Computed values

compound  space group  functional  remark  magnetic moment per atom [μB/atom]
Al35MoN36  P3m1  r2SCAN  the magnetic order is undecided  0.01
LiLuCl4  P2/c, #13  r2SCAN  -  0.00
CuMnTiS4  Imma, #74  r2SCAN  -  0.57
RbCuTe3  P-1, #2  r²SCAN+rVV10  -  0.00
ilmenite cadmium metastannate  -  r²SCAN+rVV10  -  0.00
Ti7Ta8VC16  P-1, #2  r2SCAN  the magnetic order is undecided  0.00
ScAuSi  P-6m2, #187  r2SCAN  -  0.00
Na5YO4  Pbca, #61  r²SCAN+rVV10  -  0.00